Simulation summary

MACE-MPA-0 (machine-learned potential) run on InMnTi2 (P4/mmm, no. 123) (remark: doubtful: it relaxed to a cell whose proportions differ from the given one's by over 8%) finished: lowest optical phonon at the zone centre (negative if imaginary) = 73.56 cm⁻¹